Relaxed structures from a DFT study of Ru (Fm-3m); in tension along [210]

They can include metastable forms, forms that only their symmetry keeps from distorting, and reference structures, such as a clean host or a free molecule. Many lattices were held, and may come from another functional.

The crystal (Ru), relaxed in r2SCAN with its tensile strain held at 1% and its other strains free:
{"group": "C2/m", "cell": {"a": 3.782, "b": 3.769, "c": 2.679, "beta": 134.52}, "sites": [["Ru", "2a", 0, 0, 0]]}

The crystal (Ru), relaxed in r2SCAN with its tensile strain held at 2.5% and its other strains free:
{"group": "C2/m", "cell": {"a": 3.779, "b": 3.746, "c": 2.682, "beta": 133.8}, "sites": [["Ru", "2a", 0, 0, 0]]}

The crystal (Ru), relaxed in r2SCAN with its tensile strain held at 5% and its other strains free:
{"group": "C2/m", "cell": {"a": 3.778, "b": 3.713, "c": 2.688, "beta": 132.64}, "sites": [["Ru", "2a", 0, 0, 0]]}

The crystal (Ru), relaxed in r2SCAN with its tensile strain held at 7.5% and its other strains free:
{"group": "C2/m", "cell": {"a": 3.782, "b": 3.685, "c": 2.691, "beta": 131.49}, "sites": [["Ru", "2a", 0, 0, 0]]}

The crystal (Ru), relaxed in r2SCAN with its tensile strain held at 10% and its other strains free:
{"group": "C2/m", "cell": {"a": 3.789, "b": 3.654, "c": 2.694, "beta": 130.37}, "sites": [["Ru", "2a", 0, 0, 0]]}

The crystal (Ru), relaxed in r2SCAN with its tensile strain held at 12.5% and its other strains free:
{"group": "C2/m", "cell": {"a": 3.8, "b": 3.624, "c": 2.697, "beta": 129.27}, "sites": [["Ru", "2a", 0, 0, 0]]}

The crystal (Ru), relaxed in r2SCAN with its tensile strain held at 15% and its other strains free:
{"group": "C2/m", "cell": {"a": 3.817, "b": 3.59, "c": 2.698, "beta": 128.21}, "sites": [["Ru", "2a", 0, 0, 0]]}

The crystal (Ru), relaxed in r2SCAN with its tensile strain held at 17.5% and its other strains free:
{"group": "C2/m", "cell": {"a": 3.841, "b": 3.544, "c": 2.697, "beta": 127.19}, "sites": [["Ru", "2a", 0, 0, 0]]}

The crystal (Ru), relaxed in r2SCAN with its tensile strain held at 20% and its other strains free:
{"group": "C2/m", "cell": {"a": 3.899, "b": 3.465, "c": 2.695, "beta": 126.46}, "sites": [["Ru", "2a", 0, 0, 0]]}

The crystal (Ru), relaxed in r2SCAN with its tensile strain held at 16.1% and its other strains free:
{"group": "C2/m", "cell": {"a": 3.829, "b": 3.569, "c": 2.697, "beta": 127.77}, "sites": [["Ru", "2a", 0, 0, 0]]}

The crystal (Ru), relaxed in PBEsol with its tensile strain held at 1% and its other strains free:
{"group": "C2/m", "cell": {"a": 3.766, "b": 3.753, "c": 2.668, "beta": 134.52}, "sites": [["Ru", "2a", 0, 0, 0]]}

The crystal (Ru), relaxed in PBEsol with its tensile strain held at 2.5% and its other strains free:
{"group": "C2/m", "cell": {"a": 3.763, "b": 3.731, "c": 2.671, "beta": 133.81}, "sites": [["Ru", "2a", 0, 0, 0]]}

The crystal (Ru), relaxed in PBEsol with its tensile strain held at 5% and its other strains free:
{"group": "C2/m", "cell": {"a": 3.763, "b": 3.698, "c": 2.676, "beta": 132.64}, "sites": [["Ru", "2a", 0, 0, 0]]}

The crystal (Ru), relaxed in PBEsol with its tensile strain held at 7.5% and its other strains free:
{"group": "C2/m", "cell": {"a": 3.767, "b": 3.668, "c": 2.679, "beta": 131.5}, "sites": [["Ru", "2a", 0, 0, 0]]}

The crystal (Ru), relaxed in PBEsol with its tensile strain held at 10% and its other strains free:
{"group": "C2/m", "cell": {"a": 3.776, "b": 3.639, "c": 2.682, "beta": 130.38}, "sites": [["Ru", "2a", 0, 0, 0]]}

The crystal (Ru), relaxed in PBEsol with its tensile strain held at 12.5% and its other strains free:
{"group": "C2/m", "cell": {"a": 3.788, "b": 3.609, "c": 2.683, "beta": 129.28}, "sites": [["Ru", "2a", 0, 0, 0]]}

The crystal (Ru), relaxed in PBEsol with its tensile strain held at 15% and its other strains free:
{"group": "C2/m", "cell": {"a": 3.806, "b": 3.575, "c": 2.685, "beta": 128.23}, "sites": [["Ru", "2a", 0, 0, 0]]}

The crystal (Ru), relaxed in PBEsol with its tensile strain held at 17.5% and its other strains free:
{"group": "C2/m", "cell": {"a": 3.833, "b": 3.527, "c": 2.683, "beta": 127.23}, "sites": [["Ru", "2a", 0, 0, 0]]}

The crystal (Ru), relaxed in PBEsol with its tensile strain held at 20% and its other strains free:
{"group": "C2/m", "cell": {"a": 3.899, "b": 3.441, "c": 2.681, "beta": 126.58}, "sites": [["Ru", "2a", 0, 0, 0]]}

The crystal (Ru), relaxed in PBEsol with its tensile strain held at 16% and its other strains free:
{"group": "C2/m", "cell": {"a": 3.819, "b": 3.554, "c": 2.684, "beta": 127.85}, "sites": [["Ru", "2a", 0, 0, 0]]}

The crystal (Ru), relaxed in RPBE with its tensile strain held at 1% and its other strains free:
{"group": "C2/m", "cell": {"a": 3.827, "b": 3.813, "c": 2.71, "beta": 134.52}, "sites": [["Ru", "2a", 0, 0, 0]]}

The crystal (Ru), relaxed in RPBE with its tensile strain held at 2.5% and its other strains free:
{"group": "C2/m", "cell": {"a": 3.824, "b": 3.791, "c": 2.714, "beta": 133.81}, "sites": [["Ru", "2a", 0, 0, 0]]}

The crystal (Ru), relaxed in RPBE with its tensile strain held at 5% and its other strains free:
{"group": "C2/m", "cell": {"a": 3.823, "b": 3.758, "c": 2.719, "beta": 132.65}, "sites": [["Ru", "2a", 0, 0, 0]]}

The crystal (Ru), relaxed in RPBE with its tensile strain held at 7.5% and its other strains free:
{"group": "C2/m", "cell": {"a": 3.829, "b": 3.73, "c": 2.722, "beta": 131.51}, "sites": [["Ru", "2a", 0, 0, 0]]}

The crystal (Ru), relaxed in RPBE with its tensile strain held at 10% and its other strains free:
{"group": "C2/m", "cell": {"a": 3.837, "b": 3.7, "c": 2.725, "beta": 130.4}, "sites": [["Ru", "2a", 0, 0, 0]]}

The crystal (Ru), relaxed in RPBE with its tensile strain held at 12.5% and its other strains free:
{"group": "C2/m", "cell": {"a": 3.851, "b": 3.67, "c": 2.727, "beta": 129.31}, "sites": [["Ru", "2a", 0, 0, 0]]}

The crystal (Ru), relaxed in RPBE with its tensile strain held at 15% and its other strains free:
{"group": "C2/m", "cell": {"a": 3.869, "b": 3.636, "c": 2.729, "beta": 128.26}, "sites": [["Ru", "2a", 0, 0, 0]]}

The crystal (Ru), relaxed in RPBE with its tensile strain held at 17.5% and its other strains free:
{"group": "C2/m", "cell": {"a": 3.895, "b": 3.589, "c": 2.727, "beta": 127.26}, "sites": [["Ru", "2a", 0, 0, 0]]}

The crystal (Ru), relaxed in RPBE with its tensile strain held at 20% and its other strains free:
{"group": "C2/m", "cell": {"a": 3.96, "b": 3.505, "c": 2.725, "beta": 126.59}, "sites": [["Ru", "2a", 0, 0, 0]]}

The crystal (Ru), relaxed in RPBE with its tensile strain held at 16% and its other strains free:
{"group": "C2/m", "cell": {"a": 3.881, "b": 3.615, "c": 2.728, "beta": 127.88}, "sites": [["Ru", "2a", 0, 0, 0]]}
